Simulation summary

orthorhombic ZrPdSi in Pnma, orthorhombic; HISS; volume per atom: 16 Å^3/atom